DD-PBE0 on HSE06 geometries predicts that the N_P-V_Ga associate in zinc blende gallium(III) phosphide (space group F4̄3m) (charge -2, spin 1/2, about C1 symmetry, nucleus: P with 4 Ga at 2.36 to 2.41 Å, 7.45 Å from the atom with the most spin) (remark: the isotropic part lacks core polarization) has a ³¹P Fermi contact hyperfine constant of 28.3 MHz and an anisotropic part of the ³¹P hyperfine tensor, (A∥ − a_iso)/2 of 13.2 MHz.